PBE0 run on m-hafnium oxide, La_{Hf}-S_{O} (remark: La_Hf–S_O(+5) may not be converged; the host may rearrange around La_Hf–S_O(+5); the host may rearrange around S_O(+6); S_O(+6) may not be converged; a level of La_Hf–S_O may be missing) finished: binding energy (positive if they attract) (La_Hf(-1) + S_O(+6) → La_Hf–S_O(+5)) = 1.75 eV